Task: estimate the optB86b-vdW result for Ba2CuAl2 (space group R-3m).
Answer: density of states within about 0.2 eV of the Fermi level 0.884 states/eV per atom